| Compound | Symmetry | Method | Mean energy of a set of vacancies [eV] |
|---|---|---|---|
| Fe5Ge2 | C2/m, #12 | r2SCAN | 0.56 |
| Al8Mn4Nd | I4/mmm, #139 | r2SCAN | 1.75 |
| Pb9Mg3Ba | C2/m, #12 | r2SCAN | 0.35 |
| Cd2PtSr | Cmcm, #63 | r²SCAN+rVV10 | 1.28 |
| Al8Mn5 | I-43m, #217 | r2SCAN | 1.16 |
| Ga2Co3La | P6/mmm, #191 | r2SCAN | 0.73 |
| Ni3Co4 | R-3m, #166 | r2SCAN | 1.73 |
| UZnGe2 | P4/mmm | r2SCAN | 1.37 |